Calculated properties

crystal; case; method; remark; result
reaction H2* → 2 H* on Al-terminated RuAl(100) precovered with 7.4 Al per nm²; simulation cell of 1.07 nm² in the surface plane; r2SCAN+rVV10//rev-vdW-DF2; "not checked against measurements; a stray imaginary mode, so a lower structure may lie near"; reaction energy E_rxn, non-interacting separate adsorbates 0.11 eV
amorphous Si2N2O with 1.7 NH2, 3.4 OH and 3.4 NH per nm²; reaction N-H* + BCl3 → N-BCl2* + HCl, 1.18 nm² cell; optB88-vdW//r2SCAN+rVV10; "not checked against measurements; its edge-sharing tetrahedra may be unusually reactive; one patch of a glass that a learned potential made; the adsorbed by-product has given its proton to another atom; the slab has a lower form"; "final-state energy with products adsorbed, relative to reactants at infinite separation -1.15 eV; energy cost of desorbing the volatile by-product 0.67 eV"
elementary step *SiN → *N + *Si on Mo(110); -; optB88-vdW//rev-vdW-DF2; not checked against measurements; reaction energy E_rxn, non-interacting separate adsorbates -0.42 eV
*CH3CCHC → *CH2CCHC + *H over Ni(111); -; rev-vdW-DF2; not checked against measurements; reaction energy E_rxn, non-interacting separate adsorbates -0.09 eV
NH2* decomposition to NH* + H* on the Si termination of C49-TiSi2(021) in the a < c < b cell setting; -; RPBE//rev-vdW-DF2; not checked against measurements; reaction energy E_rxn, non-interacting separate adsorbates 0.25 eV
a-TiO2 (4.1 OH/nm²); "reaction O-[C4H12NSi]* + Ti(NMe2)4 → O-Ti(NMe2)3* + [C4H12NSi]NMe2* (Ti(NMe2)4 = tetrakis(dimethylamido)titanium) at a full inhibitor layer of bis(dimethylamino)dimethylsilane (bound by SiMe2(NMe2)2 + H* → SiC4H12N* + C2H7N; 2.0 per nm²), less one molecule per cell,, lateral cell area: 1.46 nm²"; HSE06-D3(BJ)//r2SCAN+rVV10; "not checked against measurements; one patch of a glass that a learned potential made"; final-state energy with products adsorbed, relative to reactants at infinite separation -1.19 eV
AlH(CH3)2F* → AlH(CH3)2* + F* on Al/Ir-terminated IrAl(110); -; r2SCAN+rVV10//rev-vdW-DF2; "this method puts whole depositions too far uphill; a bond is so stretched that an adsorbate may be little more than its pieces"; reaction energy E_rxn, non-interacting separate adsorbates 1.25 eV
the reaction Rh(hfac)(CO)* → Rh(CO)* + hfac* on Rh(111); hfac: hexafluoroacetylacetonate; rev-vdW-DF2; this method puts whole depositions too far uphill; reaction energy E_rxn, non-interacting separate adsorbates 0.21 eV
O2* → 2 O* on Cp-precovered Ru(0001) (1.9 Cp/nm²); simulation cell of 1.59 nm² in the surface plane; r2SCAN+rVV10//rev-vdW-DF2; "not checked against measurements; an adsorbed state may be short-lived"; reaction energy E_rxn, non-interacting separate adsorbates -3.89 eV
bare W(110); reaction AlEt3 → AlEt2* + Et* (AlEt3 = triethylaluminium), 1.13 nm² cell; optB88-vdW//r2SCAN+rVV10; not checked against measurements; final-state energy with products adsorbed, relative to reactants at infinite separation -2.59 eV
H-terminated Si(110) with one H per top-layer Si atom; etch step (*Si)(*SiH)2SiCl + Cl(g) → (*SiH)2SiCl2 + *Si• (Cl• breaking the Si-Si back bond), lateral cell area of 1.25 nm²; r2SCAN+rVV10; "not checked against measurements; without the halogen atom's spin-orbit coupling"; product energy with respect to the separated reactants -1.73 eV
a-SiO2 (4.1 OH/nm²); "reaction O-H* + MoCl5 → O-MoCl4* + HCl at a full inhibitor layer of (3-aminopropyl)triethoxysilane (bound by APTES + H* → SiC7H18NO2* + C2H6O; 1.4 per nm²), less one molecule per cell,, lateral cell area: 1.45 nm²"; HSE06-D3(BJ)//r2SCAN+rVV10; "not checked against measurements; one patch of a glass that a learned potential made; the slab has a lower form"; final-state energy with products adsorbed, relative to reactants at infinite separation -0.86 eV
scission of surface-bound CHCCCH2CHC into surface-bound CCHCH2CC and CH on Ir(111); -; rev-vdW-DF2; not checked against measurements; reaction energy E_rxn, non-interacting separate adsorbates -0.14 eV
a-Al2O3 (7.2 OH/nm²); "reaction [C6H6N]* + MoOF4 → F* + [C6H6N]MoOF3 at a full inhibitor layer of aniline (bound by aniline + OH* → C6H6N* + H2O; 4.5 per nm²), less one molecule per cell,, lateral cell area: 1.11 nm²"; optB88-vdW//r2SCAN+rVV10; "not checked against measurements; in the adsorbed product the ligand only bridges to the surface; its electronic state is in doubt; one patch of a glass that a learned potential made; the slab has a lower form"; final-state energy with products adsorbed, relative to reactants at infinite separation -0.51 eV
reaction of adsorbed SiH4 with adsorbed F to form adsorbed SiH3 and HF on silicon-terminated RhSi(011) (MnP-type structure with b < a < c); -; r2SCAN+rVV10//rev-vdW-DF2; not checked against measurements; reaction energy E_rxn, non-interacting separate adsorbates 0.64 eV
a-HfO2 (6.7 OH/nm²); "reaction Hf(NMe2)4 → HfC8H24N4(H)* (in which the surface's O-H bond parts, with what it took from the surface in brackets; Hf(NMe2)4 = tetrakis(dimethylamido)hafnium) at a full inhibitor layer of hexanethiol (bound by HexSH + OH* → C6H13S* + H2O; 4.2 per nm²), less one molecule per cell,, lateral cell area: 1.19 nm²"; optB88-vdW//r2SCAN+rVV10; "not checked against measurements; one patch of a glass that a learned potential made; the reference layer relaxed to a lower form"; final-state energy with products adsorbed, relative to reactants at infinite separation -1.36 eV
the reaction Al(N(CH3)2)Cl* → Al(N(CH3)2)* + Cl* on Al/Rh-terminated RhAl(110); -; r2SCAN+rVV10//rev-vdW-DF2; this method puts whole depositions too far uphill; reaction energy E_rxn, non-interacting separate adsorbates 0.37 eV
decomposition of SiF3N(CH3)2* into SiF2N(CH3)2* and F* over the Mo/Si-terminated (110) facet of MoSi2 in its tetragonal phase; -; r2SCAN+rVV10//rev-vdW-DF2; not checked against measurements; reaction energy E_rxn, non-interacting separate adsorbates -0.35 eV
otherwise H-covered GaN(0001); reaction CH3* + H* → CH4(g) (recombinative desorption) at two neighbouring top atoms (B-CH3 and Ga-H), H on three top atoms in four, 1.05 nm² cell; ωB97M-V//r2SCAN+rVV10; not checked against measurements; "energy change of reaction, final state = separated products 1.49 eV; ΔE_rxn (adsorbed products, before desorption) 1.12 eV; energy needed to release the adsorbed product into the gas phase 0.36 eV"
bare Co(0001) slab; "reaction Ru(tmm)(CO)3 → C7H5O3Ru* + H* (by C-H scission; Ru(tmm)(CO)3 = tricarbonyl(trimethylenemethane)ruthenium) at a full inhibitor layer of ethanol (bound by EtOH → C2H5O* + ½ H2; 5.4 per nm²), less one molecule per cell,, lateral cell area: 1.47 nm²"; r2SCAN+rVV10; "not checked against measurements; the inhibitors move aside, over an unknown barrier; the reference layer relaxed to a lower form"; final-state energy with products adsorbed, relative to reactants at infinite separation 0.17 eV
SiClI3(ads) → SiClI2(ads) + I(ads) on Ni-terminated δ-Ni2Si(100) (axes b < a < c); -; rev-vdW-DF2; "not checked against measurements; a bond is so stretched that an adsorbate may be little more than its pieces"; reaction energy E_rxn, non-interacting separate adsorbates -2.20 eV
CaMgSi2O6 glass; reaction Mg-O + H2O → Mg-OH + H-O of one molecule with one Mg-O bond, at one 2.01 Å bond picked as typical, with the attacked Mg bonded to 6 O, and the leaving O to 1 Si, 2 Mg and 1 Ca at angles of 100°, 110° and 126° to the bond; r2SCAN+rVV10; "this method missed its lab check on reaction energies; a learned potential made the glass; other bonds change too; the search is unsure in glasses with a metal; the attacked bond doesn't fully break"; ΔEr with respect to the isolated gas molecule and the empty glass host (exothermic if < 0) 0.69 eV
reaction AlCpI2* → AlCpI* + I* on Al/Sc-terminated Al3Sc(111); -; RPBE//rev-vdW-DF2; this method puts whole depositions too far uphill; reaction energy E_rxn, non-interacting separate adsorbates -0.28 eV
reaction C2H6* → 2 CH3* on Al-terminated θ-CuAl2(001); -; r2SCAN+rVV10//rev-vdW-DF2; not checked against measurements; reaction energy E_rxn, non-interacting separate adsorbates -0.12 eV
hydroxylated m-ZrO2(-111) with 4.5 bridging OH/nm²; "reaction [C4H10O3P]H* + MoO2Cl2 → [C4H10O3P]MoO2Cl* + HCl at a full inhibitor layer of butylphosphonic acid (bound by BuPO3H2 + OH* → PC4H10O3* + H2O; 4.5 per nm²), lateral cell area: 1.33 nm²"; rev-vdW-DF2//r2SCAN+rVV10; "not checked against measurements; a chelated product may be lower; the reference layer relaxed to a lower form; the separated products may be too high"; overall energy change of reaction from isolated reactants to isolated products 0.36 eV
a-Si3N4 with 4.3 NH2/nm² and 4.3 NH/nm²; "reaction Mo(CO)6 → Mo(CO)5* + CO at a full inhibitor layer of benzenethiol (bound by PhSH + NH2* → C6H5S* + NH3; 3.4 per nm²), less one molecule per cell,, lateral cell area: 1.16 nm²"; HSE06-D3(BJ)//r2SCAN+rVV10; "not checked against measurements; its edge-sharing tetrahedra may be unusually reactive; one patch of a glass that a learned potential made; the slab has a lower form"; "final-state energy with products adsorbed, relative to reactants at infinite separation 0.00 eV; overall energy change of reaction from isolated reactants to isolated products 0.13 eV"
fragmentation of adsorbed CH3CHC(CH)CHCHCH into CHCHCHCCH and CH3CH adspecies on Si-terminated CoSi2(111); -; optB88-vdW//rev-vdW-DF2; not checked against measurements; reaction energy E_rxn, non-interacting separate adsorbates 0.04 eV
*SiI2OH → *SiI2 + *OH on the Si-terminated (112) facet of tetragonal-phase WSi2; -; optB88-vdW//rev-vdW-DF2; "not checked against measurements; a pose with a barely broken bond is lower"; reaction energy E_rxn, non-interacting separate adsorbates -0.32 eV
the reaction NH3* + Cl* → NH2* + HCl* on Si-terminated IrSi(011) (axes b < a < c); -; r2SCAN+rVV10//rev-vdW-DF2; not checked against measurements; reaction energy E_rxn, non-interacting separate adsorbates 1.56 eV
Mo(NH2)(HI)* → Mo(NH2)* + HI* on the Mo/N-terminated β-Mo2N(001) surface; -; r2SCAN+rVV10//rev-vdW-DF2; this method puts whole depositions too far uphill; reaction energy E_rxn, non-interacting separate adsorbates 0.12 eV
TaNBr4* → TaNBr3* + Br* on the N-terminated ε-TaN(10-11) surface; -; optB88-vdW//rev-vdW-DF2; this method puts whole depositions too far uphill; reaction energy E_rxn, non-interacting separate adsorbates -1.34 eV
amorphous Si4O5N2; reaction Si-O + NH3 → Si-NH2 + H-O of one molecule with one Si-O bond, at one 1.61 Å bond picked as typical, with the attacked Si bonded to 3 O and 1 N, and the leaving O to 2 Si at an angle of 131° to the bond; r2SCAN+rVV10; "this method missed its lab check on reaction energies; a learned potential made the glass; the attacked bond doesn't fully break"; ΔEr with respect to the isolated gas molecule and the empty glass host (exothermic if < 0) 1.65 eV